Simulation summary

crystal  space group  theory  compression modulus [GPa]
Sc<sub>2</sub>Mg<sub>2</sub>Ni  I4/mmm  r²SCAN  60